DFT results

LAK on r2SCAN geometries gives an O atom (bonded to 3 Ga; 2.85 Å from the defect) at an O vacancy (charge +2; the missing O was bonded to 2 In, 1 Ga and 1 Zn; nearest metals Zn at 2.5 Å, In at 2.5 Å, Ga at 2.7 Å, In at 2.8 Å and Zn at 3.1 Å) in amorphous form of InGaZnO₄ (remark: such values missed their lab check; a learned potential made the glass) a ¹⁷O quadrupole coupling constant (C_Q) of 4.82 MHz.

LAK on r2SCAN geometries predicts that an O atom (bonded to 1 In, 1 Ga and 1 Zn; 3.79 Å from the defect) at an O vacancy holding one H (charge +1; as H on metal; the missing O was bonded to 1 In and 3 Zn; nearest metals Zn at 2.0 Å, In at 2.1 Å, Zn at 2.4 Å, Zn at 2.5 Å and Zn at 3.4 Å) in amorphous In-Ga-Zn-O (In:Ga:Zn = 3:1:2) (remark: such values missed their lab check; a learned potential made the glass) has a ¹⁷O quadrupole coupling constant (C_Q) of 4.54 MHz.